ZnAu₂O₄ [C2/m]; r²SCAN; shear modulus G 37 GPa; Young's modulus (Y) 104 GPa
ordered Ga₀.₅Al₁.₅S₃ [Pc]; r²SCAN; shear modulus G 26 GPa; Young's modulus (Y) 64 GPa
DyHS [P6̄m2]; r2SCAN+rVV10; shear modulus G 80 GPa; Young's modulus (Y) 191 GPa
TiW3 [R-3m]; r²SCAN; shear modulus G 97 GPa; Young's modulus (Y) 258 GPa
Lu₃MgCu₄Sn₄ [P4̄3m]; r²SCAN; shear modulus G 50 GPa; Young's modulus (Y) 126 GPa
LiAg4Au4 [I4/mmm]; r²SCAN; shear modulus G 30 GPa; Young's modulus (Y) 83 GPa
MoRhSi [Pnma]; r²SCAN; shear modulus G 117 GPa; Young's modulus (Y) 305 GPa
ScAsTe [Pnma]; r²SCAN; shear modulus G 47 GPa; Young's modulus (Y) 117 GPa
V₄Mo₂O₁₅ [C2/m]; r2SCAN+U; shear modulus G 35 GPa; Young's modulus (Y) 87 GPa
Hf₂CdN [P6₃/mmc]; r²SCAN; shear modulus G 86 GPa; Young's modulus (Y) 215 GPa
Pd2I3Br [P21]; r²SCAN; shear modulus G 5 GPa; Young's modulus (Y) 13 GPa
B2O3 [Ia-3]; r²SCAN; shear modulus G 3 GPa; Young's modulus (Y) 8 GPa [lab value: B2O3 (amorphous, glass): shear modulus = 6.55 GPa (298 K), Young's modulus = 17.4 GPa (ultrasonic)]